Compound & Space group & Case & Functional & Remark & E$_{vac}$ − E$_{F}$ [eV] \\
\hline
V2RuCoGe2 & Pmn21 & (100) surface, 3.8 Å film & DFT (PBEsol) & - & 4.63 \\
Ti$_{3}$SnSe$_{8}$ & - & 2D form & DFT (PBE) & doubtful & 5.31 \\
tetragonal SrCdSi$_{3}$ & I4mm, tetragonal & (100) slab, t$_{film}$ = 9.3 Å & DFT (PBE) & - & 3.53 \\
orthorhombic W$_{3}$GeSi$_{5}$ & Fmm2, orthorhombic & (100) slab, t$_{film}$ = 9.1 Å & r²SCAN+SOC & - & 4.34 \\
tungsten phosphide & - & film with its surfaces parallel to the (11-20) planes, ca. 10 Å thick, outermost phosphorus exchanged for nitrogen & DFT (PBEsol) & - & 4.30 \\
hexagonal ZrSiC$_{2}$ & P6$_{3}$mc, hexagonal & (11-20) slab, t$_{film}$ = 5.0 Å & optB88-vdW & - & 3.42 \\
Hf$_{2}$ZrS$_{6}$ & - & neutral S vacancy (next to 3 Hf) in a sheet, 27-atom supercell & DFT-LDA & - & 5.26 \\
hexagonal barium disilicide & P6/mmm, hexagonal & (11-20) slab, t$_{film}$ = 16.4 Å & DFT (PBE) & - & 3.08 \\